Task: estimate the optB88-vdW//rev-vdW-DF2 result for the reaction Ru(OH)* → Ru* + OH* on Ru/Si-terminated CsCl-type RuSi(110) (remark: this method puts whole depositions too far uphill).
Answer: reaction energy for separately adsorbed reactants and products 0.24 eV